Computed values

In₄Ga₃AlN₈ (Cm, monoclinic), neutral In vacancy defect (site 1 of 4), 32-atom supercell, referenced to the pure elements by r²SCAN (remark: doubtful: it includes the strain energy of another functional's geometry) -> defect formation energy 6.3 eV
MoWS₄ (P-6m2, hexagonal), neutral Mo-on-S antisite defect (next to 3 Mo), (0001) biaxial strain ε = -1%, 24-atom cell, relative to the pure elements by rev-vdW-DF2 -> defect formation energy 5.2 eV
ZnTe (P6₃mc, hexagonal), neutral Te vacancy defect (site 1 of 3), Te-rich environment, 36 atoms per supercell by PET-OMAD-S (machine-learned potential) -> defect formation energy 3.0 eV
Mg2Pb3SnS6 (P3m1), neutral Mg vacancy (site 1 of 2), 36-atom cell, from the pure elements by TPSS (remark: doubtful: it includes the strain energy of another functional's geometry) -> defect formation energy 3.1 eV
HfTaSi₂ (P4/mmm, tetragonal), neutral Hf-on-Ta antisite defect, 32-atom supercell, referenced to the pure elements by optB88-vdW (remark: doubtful: it includes the strain energy of another functional's geometry) -> defect formation energy -1.3 eV
Li16Nb2N8O (R-3), neutral Cu interstitial, 27-atom cell, from the pure elements by GGA-PBE -> defect formation energy 3.8 eV
W₃MoSSe₇ (P3m1, trigonal), neutral Se vacancy defect (site 5 of 7), 36-atom supercell, referenced to the pure elements by PET-OMat-S+D3(BJ) (machine-learned potential) -> defect formation energy 3.2 eV
Hf2CO (R-3m), neutral O vacancy, 28-atom cell, from the pure elements by GGA-PBEsol -> defect formation energy 4.7 eV